Calculated properties

When the initial uptake of tris(tert-butoxy)(hydroxy)silane with no inhibitor on clean W(110) vs. a-Si₃N₄ bearing 4.3 NH₂/nm² and 4.3 NH/nm² (precursor at 10 Pa) is calculated with transition-state theory on optB88-vdW//r²SCAN+rVV10 (no better than guessing on published processes) (remark: r2SCAN+rVV10 missed its lab check on sticking probabilities; first steps on ideal surfaces, not a film's selectivity; one patch of a glass that a learned potential made; the slab has a lower form; this approach missed its lab check on selectivity; uptake on Si3N4 may be too low), the log10[uptake rate on W(110) / uptake rate on Si₃N₄] at 150 °C is 0.0.